First-principles data

Calculations on 70.3HfO2–9.9Al2O3–19.8ZrO2 glass (mol%) with r2SCAN with HSE06's shift (remark: a learned potential made the glass) yield a calculated Tauc gap of 5.29 eV and a refractive index at 633 nm of 2.070. Calculations on As23Se77 glass with r2SCAN with HSE06's shift (remark: a learned potential made the glass) yield a refractive index at 1550 nm of 2.703. With DFT (r2SCAN), we obtain for Ge20In16Se64 glass (remark: a learned potential made the glass) a static dielectric constant of 14.4. Calculations on 91.9GeO2–8.1Ta2O5 glass (mol%) with DFT (r2SCAN) (remark: a learned potential made the glass) yield a static dielectric constant of 7.25. With r2SCAN with HSE06's shift, we obtain for 33.3B2O3–66.7SiO2 glass (mol%) (remark: a learned potential made the glass) a calculated Tauc gap of 8.16 eV and a refractive index at 633 nm of 1.462. Calculations on amorphous Si oxynitride with 30% N with r2SCAN with HSE06's shift (remark: a learned potential made the glass) yield a calculated Tauc gap of 5.15 eV and a refractive index at 633 nm of 1.631. With DFT (r2SCAN), we obtain for amorphous Al54K25Si16Sr5 oxide (remark: a learned potential made the glass) a static dielectric constant of 7.22. With r2SCAN+rVV10, we obtain for amorphous Sb44Se39Te17 (remark: a learned potential made the glass) a density of 5.506 g/cm³, a Young's modulus of 21.2 GPa, a mean coordination of 2.66, a mean bond length of 2.748 Å and a formation energy of -0.115 eV/atom. With DFT (r2SCAN), we obtain for Ge26Se64Te10 glass (remark: a learned potential made the glass) a static dielectric constant of 9.08. Calculations on W63Cu37 glass with DFT (r2SCAN) (remark: a learned potential made the glass) yield a density of 15.76 g/cm³, a mean coordination of 12.5, a mean bond length of 2.758 Å and a formation energy of 0.429 eV/atom. Calculations on Si60H40 glass (2.170 g/cm3) with DFT (r2SCAN) (remark: a learned potential made the glass) yield a static dielectric constant of 11.8. Calculations on amorphous Si52H48 at 1.769 g/cm³ with r2SCAN with HSE06's shift (remark: a learned potential made the glass; this method failed a lab check: refractive index) yield a refractive index at 633 nm of 2.872. With r2SCAN with HSE06's shift, we obtain for 79.3HfO2–11.7Al2O3–8.9ZrO2 glass (mol%) (remark: a learned potential made the glass) a calculated Tauc gap of 5.39 eV and a refractive index at 633 nm of 2.031. Calculations on 56.6SiO2–25.8Al2O3–17.6ZrO2 glass (mol%) with r2SCAN+rVV10 (remark: a learned potential made the glass) yield a density of 3.027 g/cm³, a Young's modulus of 96.5 GPa, a mean coordination of the cations of 4.44, a mean bond length of 1.793 Å and a formation energy of -3.12 eV/atom. With r2SCAN with HSE06's shift, we obtain for Ge34Te37Se29 glass (remark: a learned potential made the glass) a refractive index at 1550 nm of 3.678. Calculations on Si64N36 glass (2.281 g/cm3) with r2SCAN+rVV10 (remark: a learned potential made the glass) yield a Young's modulus of 132 GPa, a mean coordination of 3.54, a mean bond length of 2.013 Å, a formation energy of -0.488 eV/atom and a pressure of -5.2 GPa.